DD-PBE0 on HSE06 geometries predicts that an Y–Li defect pair (Y$_{Hf}$–Li$_{i}$) in m-hafnium oxide (charge +1, spin 1/2, about C1 symmetry, nucleus: O with 3 Hf at 2.03 to 2.18 Å, 2.75 Å from the atom with the most spin) (remark: a lower, rearranged state exists; the sign means little, as η is near 1) has a nuclear quadrupole coupling constant of ¹⁷O of -1.51 MHz.